Computed values

formula  symmetry  case  functional  remark  gallium-69 contact hyperfine constant [MHz]  b(⁶⁹Ga) (axial hf term, A∥ = a + 2b) [MHz]
wurtzite GaN  P63mc  Sn on Ga's site next to a vacancy of N, charge +1, spin 1/2, about C1 symmetry, nucleus: Ga with 4 N at 1.93 to 1.95 Å, 3.13 Å from the atom with the most spin  r²SCAN on HSE06 geometries  the isotropic part lacks core polarization; in a test radical the isotropic part was over 25% off the all-electron value  58.0  2.77